| formula | symmetry | case | method | remark | result |
|---|---|---|---|---|---|
| a 4-atom Ir cluster on α-cristobalite SiO2(101) with 2.4 OSiMe3 and 2.4 OH per nm² | - | lowest heaped or upright form | r²SCAN+rVV10 | may include a change of the surface itself; an atom lies within the surface | Bader charge transfer from the cluster to the support (positive when the cluster loses electrons) 0.05 e; total Hirshfeld spin moment of the cluster 0.0 Bohr magnetons |
| alpha-Al2O3 | R-3c | interstitial Ag, charge 0, spin 1/2, about C3 symmetry, nucleus: O with 4 Al at 1.92 to 2.11 Å and 1 Ag at 2.27 Å, 4.03 Å from the atom with the most spin, mean of 3 alike | HSE06 | this charge is never the stable one | principal component of A(¹⁷O) with the smallest absolute value -3.37 MHz; ¹⁷O A-tensor eigenvalue of intermediate magnitude -3.89 MHz; ¹⁷O HFC principal value Aii (greatest in magnitude) -7.00 MHz; core-polarization contribution to the ¹⁷O isotropic hyperfine coupling constant 0.24 MHz |
| ZrCp(NMe2)3 adsorbed on hydroxylated monoclinic HfO2(001), with 7.6 bridging OH per nm² | - | coverage 0.95 per nm², reacted: ZrC11H24N3 (with H from the surface, on Hf and O), 3 Zr-C bonds opened | RPBE-D3//r²SCAN+rVV10 | not checked against measurements; other products may be lower | ΔE_ads, reactive, from the gas phase (exothermic < 0) -1.54 eV |
| 4H-SiC(0001):OH (1 OH per top Si) | - | band of the O-H stretch of hydrogen-bonded OH bonded to Hf and Si (the higher in wavenumber of 2 such; one mode per cell) at the reacting site after the step O-H* + Hf(NMe2)4 → O-Hf(NMe2)3* + HNMe2, supercell cross-section 1.0 nm² | r²SCAN+rVV10 | an idealized termination; the product may have lower forms; rough for a hydrogen-bonded group | ν_anh (Morse estimate) 3355 1/cm |
| reaction chd* → cyclo[CH2CHCHCHCHCH]* + H* on Ru(0001) precovered with 1.9 chd per nm² | - | 1.59 nm² cell, chd: 1,3-cyclohexadiene | harmonic transition-state theory on r²SCAN+rVV10//rev-vdW-DF2 | the same calculation in rev-vdW-DF2 missed its lab check on clean surfaces' barriers; any barrier to entering the layer is left out; may be too fast, as any rise to the separated fragments isn't counted | log10 γ (reaction probability per gas-phase collision with the surface, no blocking by the layer, 300 °C) 0.0 |
| gallium nitride GaN | - | defect pair of a Ga vacancy defect and a Mn atom occupying a Ga lattice site (Vac_Ga–Mn_Ga), lowest-energy configuration for each charge state | r2SCAN | the spin is unsure; not checked against measurements | relaxation volume ΔV_rel of the 0 charge state 1.8 Å3; slope of the defect formation energy versus biaxial strain in the (001) plane (tensile positive) for charge state 0 -90 meV/%; rate of change of the formation energy with uniaxial-stress tensile strain along [100], q = 0, lowest value over orientations -35 meV/%; dE_f/dε for uniaxial stress ∥ [100] (ε > 0 in tension, q = 0, max. over orientations) -28 meV/% |
| uncovered (110) face of molybdenum | - | band of the Mo-O stretch of O bonded to C and three Mo (the higher in wavenumber of 2 such; one mode per cell) at the reacting site before the step OMe* → H2C=O* + H* (earlier: OMe is adsorbed alone), supercell cross-section 1.1 nm² | rev-vdW-DF2 | such values missed their lab check in r2SCAN+rVV10 | harmonic vibrational frequency 380 1/cm |